Compound & Space group & Case & Method & Remark & Result \\
\hline
bixbyite In2O3 & Ia-3 & C on O's site next to F on O's site & PBE0 & C_O–F_O(+7) may not be converged; C_O(+6) may not be converged & pair binding energy (energy cost of separating the pair) for (C(O)-F(O))[7+] from C(O)[6+] + F(O)[+] -1.83 eV \\
wurtzite aluminium nitride & P63mc & Al-site Ca complexed with Al-site Y (Ca(Al)–Y(Al)) & HSE06 & - & pair binding energy (energy cost of separating the pair) for E_F at the VBM -0.08 eV; pair binding energy (energy cost of separating the pair) for E_F at midgap -0.10 eV; pair binding energy (energy cost of separating the pair) for E_F at the CBM -0.10 eV; pair binding energy (energy cost of separating the pair) for neutral defects -0.05 eV \\